Computed values

According to PBEsol on r2SCAN geometries, zirconium interstitial in amorphous Mo₂C (atom relaxed after insertion at the largest voids, unweighted mean over sites) (remark: not checked against measurements; a learned potential made the glass) has a solution energy (against bulk Zr) of 0.05 eV.
At the r2SCAN molecular dynamics level, the recoil ejection of O from the surface of bare tetragonal SrTiO3(001), SrO-ended (kick along the outward normal to the O atom, which has 1 O-Ti and 4 O-Sr bonds to the surface and is outermost, 1.21 nm² cell at 0 K, one trajectory after a recoil of 10.05 eV) (remark: the fragment may still share charge with the slab where its flight was stopped) shows a gain in potential energy (at 4.98 fs) of 1.03 eV, a gain in potential energy (at 10.36 fs) of 2.55 eV, a gain in potential energy (at 15.29 fs) of 3.75 eV, a gain in potential energy (at 21.96 fs) of 4.96 eV, a gain in potential energy (at 29.52 fs) of 5.59 eV and a gain in potential energy (at 36.47 fs) of 5.80 eV.
According to HSE06 on r2SCAN geometries, an O atom (bonded to 1 In and 2 Zn; 2.74 Å from the defect) at interstitial H (charge +1; as a hydroxyl; nearest metals Zn at 2.4 Å, Zn at 2.5 Å, Zn at 2.6 Å, Ga at 2.9 Å and Zn at 3.2 Å) in amorphous In-Ga-Zn oxide (In:Ga:Zn = 2:1:3) (remark: such values missed their lab check; a learned potential made the glass; includes a lasting rearrangement of the glass) has a quadrupole coupling C_Q of ¹⁷O of 3.69 MHz.
According to r2SCAN ΔSCF, the metal atom (of those within 4 Å) whose 1s level changes most at interstitial H (charge +1) in non-crystalline InGaZnO₄ (remark: not checked against measurements; a learned potential made the glass; without the cell's charged background, about 0.2 eV higher per unit of positive charge; some sites include a lasting rearrangement of the glass) has a core-level In 3d binding-energy shift (relative to its element's mean in the defect-free film, lowest of 13 sites where that is In) of -0.62 eV, a core-level In 3d binding-energy shift (relative to its element's mean in the defect-free film, highest of 13 sites where that is In) of 0.62 eV and a core-level In 3d binding-energy shift (relative to its element's mean in the defect-free film, mean over the 6 sites where it's bonded to 6 O) of -0.11 eV.
According to r2SCAN+rVV10, a surface Rh atom (bonded to 9 Rh, and to Cl of the adsorbate; level with the adsorbate-free surface's top heavy atom; one of 4 alike) beside the adsorbed product of the step WCl5 → WCl4* + Cl* on bare Rh(111) (coverage 1.01 per nm²) (remark: the product may have lower forms) has a shortest bond length Rh-Rh of 2.62 Å, a longest bond length Rh-Rh of 2.72 Å and a bond length Rh-Cl (to the adsorbate) of 2.43 Å.
According to r²SCAN, the (101̄1) surface of MoSi₂ (molybdenum silicide) (space group P6₂22) (C40 structure, 17.0 Å slab, relaxed in the 1×1 cell, a cut that shares one atomic plane's atoms between the two sides, with Si outermost on both sides, for the Si atom 1.02 Å below the outermost atom) (remark: r2SCAN probably overstates the clean faces' magnetism; treated as a metal, though r2SCAN gives it a small gap) has an outward displacement from the bulk site of -0.01 Å, a lateral displacement from the bulk site of 0.11 Å, a Bader charge of -0.14 e and a shortest Si-Si distance of 2.508 Å.
According to r2SCAN+rVV10, the etch step (*O)3SiF + ClF3(g) → (*O)2SiF2 + *OClF2 (ClF3 breaking the Si-O back bond) on amorphous SiO₂ with a surface F coverage of 4.1 nm⁻² (Si center, neighbors before reaction F (1.56 Å), O (1.61 Å), O (1.62 Å) and O (1.64 Å), scission of the 1.64 Å bond, 1.45 nm² cell) (remark: one patch of a glass that a learned potential made; one site of one small amorphous model; the surface is metastable, as it has a lower form) has a length of the new Si-F bond in the product of 1.57 Å and a length of the new O-Cl bond in the product of 1.74 Å.
At the r2SCAN+rVV10 level, O adsorbed on clean Ag(100), coverage 24.1 nm⁻² (1.33 nm² surface cell) (remark: a rebuilt layer, which a real surface needn't reach; from a provisional projection; the slab may be too thin) shows a mean O-Ag ICOHP (added O bonded to 4 Ag, with at least one of those over 0.6 Å above it) of -2.16 eV and a mean O-Ag bond order ICOBI (added O bonded to 4 Ag, with at least one of those over 0.6 Å above it) of 0.32.
According to RPBE on rescaled r2SCAN geometries, a free-standing 1.1 nm thick (100) film of CuAl2 (space group I4/mcm) (11 atomic layers, both faces Al-terminated and cut 1.09 Å above the next Al layer, with 3.5 O atoms/nm² adsorbed in an ordered layer on the top face) (remark: partly reconstructed from the ideal cut) has a density of states at the Fermi level (per atom of the conductor) of 0.300 states/(eV atom).
According to GGA-PBEsol, the band of the Si-H stretch of SiH bonded to three Si (4 modes per cell) beside the reacting site before the step SnCl4(g) → SnCl3* + Cl* (at two bonded surface atoms (bare Si and bare Si)) on otherwise H-covered Si(110) (1.3 nm² cell) has a harmonic wavenumber (intensity-weighted mean) of 2077 cm-1.
At the LAK on r2SCAN geometries level, an O atom (bonded to 2 Ga and 1 Zn; 3.32 Å from the defect) at an O vacancy (charge +2; the missing O was bonded to 3 Ga and 1 Zn; nearest metals Ga at 1.9 Å, Ga at 2.3 Å, Zn at 2.5 Å, Ga at 2.8 Å and Ga at 3.0 Å) in amorphous Ga-Zn oxide (Ga:Zn = 5:1) (remark: such values missed their lab check; a learned potential made the glass; includes a lasting rearrangement of the glass) shows a quadrupole coupling C_Q of ¹⁷O of 5.06 MHz.
At the optB88-vdW on rev-vdW-DF2 geometries level, an ordered monolayer of C6H6O (R-OH → RO* + ½ H2, R = phenyl) on unmodified platinum (111) (remark: not checked against measurements; a small difference, which magnifies errors) shows a reaction energy per added molecule (on going from 3.75 to 4.28 per nm², negative if favourable) of 1.1 eV and a reaction energy per added molecule (on going from 4.28 to 5.00 per nm², negative if favourable) of 0.3 eV.
At the LAK on r2SCAN geometries level, cubic BN (F-43m) with Be on 6.25% of the B sites (5.3×10²¹ cm⁻³) (periodic array of neutral dopants, at the undoped r2SCAN lattice, no spin-orbit coupling) (remark: not checked against measurements; the Fermi level is uncertain) shows a Fermi level below the valence band edge of 0.447 eV and a Fermi level below the conduction band edge of 5.971 eV.
At the rev-vdW-DF2 on r2SCAN+rVV10 geometries level, the reaction Si-O + NH3 → Si-NH2 + H-O of one molecule with one Si-O bond in amorphous ZrSiO4 (lowest found in a search over such bonds) (remark: the same calculation in r2SCAN+rVV10 missed its lab check on reaction energies; a learned potential made the glass; the search is unsure in glasses with a metal) shows a reaction energy (from the free gas and the empty glass, negative if favourable) of -0.95 eV.
According to LAK on r2SCAN geometries, an O atom (bonded to 2 In and 1 Zn; to 2 In and 2 Zn without the defect; 2.94 Å from the defect) at interstitial H (charge -1; as a hydroxyl; nearest metals Zn at 2.5 Å, Zn at 2.5 Å, In at 2.7 Å, In at 2.9 Å and Zn at 3.0 Å) in In-Zn-O in the amorphous phase (In:Zn at. ratio 1:2) (remark: such values missed their lab check; a learned potential made the glass; it may ionize in a larger cell; metals trap two of the electrons, and in HSE06 such forms are almost never as stable as charge +1; includes a lasting rearrangement of the glass) has a quadrupole coupling C_Q of ¹⁷O of 3.28 MHz.
According to r²SCAN, the 21 O atoms (those within 4 Å of the defect) at an O vacancy with one H 4.6 Å away (charge -1; as H on metal; the missing O was bonded to 3 In and 1 Zn; the metals nearest to the vacant site are In at 1.7 Å, In at 2.3 Å, In at 2.5 Å, In at 2.5 Å and Zn at 3.5 Å) in amorphous In-Zn oxide (In:Zn = 1:1) (remark: not checked against measurements; a learned potential made the glass; it may ionize in a larger cell; metals trap two of the electrons, and in HSE06 such forms are almost never as stable as charge +1; without the cell's charged background, about 0.2 eV higher per unit of positive charge) has a mean initial-state O 1s binding-energy shift (relative to the same atoms without the defect) of -0.12 eV.
According to HSE06 ΔSCF on r2SCAN+rVV10 geometries, a C atom (bonded to 3 H and C) of intact adsorbed EtOH on bare zinc-blende ZnS(110) (coverage 0.82 per nm²) (remark: its lab check passed, but had no case like this) has a core-level C 1s binding energy (from the vacuum level of the adsorbate-free surface, calibrated to one measured line) of 290.65 eV.
According to r2SCAN+rVV10, a C atom (in C5H5Zr; bonded to H, 2 C and Zr; one of 5 alike) of the adsorbed product of the step O-H* + (O)2Zr(C5H5)(NMe2)* → (O)3Zr(C5H5)* + HNMe2 (earlier: ZrCp(NMe2)3 binds at O-H and loses NMe2 as HNMe2, then the grafted group loses NMe2 as HNMe2 to another O-H) on (1̄11)-oriented monoclinic ZrO₂ after surface hydroxylation (4.5 × 10¹⁴ OH/cm² in bridging sites) (adsorbate coverage of 0.75 per nm²) (remark: the product may have lower forms) has a bond length C-H of 1.08 Å, a shortest bond length C-C of 1.41 Å, a longest bond length C-C of 1.42 Å, a bond length C-Zr of 2.57 Å and a height above the adsorbate-free surface's top heavy atom of 3.1 Å.
At the LAK ΔSCF on r2SCAN geometries level, an In atom (with a share of the trapped electrons; neighbours O at 2.14, 2.23 and 2.24 Å; nearest metal In at 2.93 Å; 2.0 Å from the defect) at an O vacancy with one H 3.7 Å away (charge -1; as H on metal; the missing O was bonded to 1 In and 2 Ga; the metals nearest to the vacant site are In at 1.5 Å, In at 2.0 Å, In at 2.4 Å, In at 3.3 Å and Ga at 3.3 Å) in In-Ga-O in the amorphous phase (In:Ga at. ratio 1:1) (remark: not checked against measurements; a learned potential made the glass; it may ionize in a larger cell; metals trap two of the electrons, and in HSE06 such forms are almost never as stable as charge +1; without the cell's charged background, about 0.2 eV higher per unit of positive charge) shows a core-level In 3d binding-energy shift (relative to its element's mean in the defect-free film) of -0.65 eV.
According to ωB97X-D3(BJ), TaHBr₄ + SiH₄ → TaH₂Br₃ + SiH₃Br (gas-phase ligand exchange) has a Ta-H distance (new bond in the first product) of 1.74 Å, a Ta-H Mayer bond order (new bond in the first product) of 0.97, a Hirshfeld charge on the Ta in the first product of 0.48 e, a Si-Br distance (new bond in the second product) of 2.21 Å, a Si-Br Mayer bond order (new bond in the second product) of 1.13 and a Hirshfeld charge on the Si in the second product of 0.31 e.
At the PW6B95-D3(BJ)//ωB97X-D3(BJ) level, the initial complex formed between SiHCl₃ and GeH₂ in the gas phase en route to the insertion product GeH₂ClSiHCl₂ (total electron spin 0) (remark: not checked against measurements) shows an enthalpy at 298 K relative to the separated reactants of -31.4 kJ/mol.
At the r2SCAN-D4//ωB97X-D3(BJ) level, the gas-phase dissociative ionization e⁻ + Te(tBu)Cl → Te(tBu)⁺ + Cl + 2 e⁻ (remark: not checked against measurements) shows a thermochemical threshold energy at 0 K of 10.62 eV.
At the PBE0-D3(BJ)//ωB97X-D3(BJ) level, In(CH₃)Cl₂ + Al(CH₃)₃ → In(CH₃)₂Cl + Al(CH₃)₂Cl (gas-phase ligand exchange) (remark: not checked against measurements) shows a reaction enthalpy at 298 K of -42.9 kJ/mol.
At the ωB97M-V/C-PCM//B3LYP-D4 level, the aqueous-phase reaction between H₂O and W(O)₂(OH)(NHW(O)₂(OH)) producing W(O)₂(OH)(NH₂) and W(O)₂(OH)₂ (un-ionized molecules at 1 M in pure water, without explicit solvation) (remark: checked against only a few measurements) shows a Gibbs energy of reaction at 25 °C of -48.9 kJ/mol.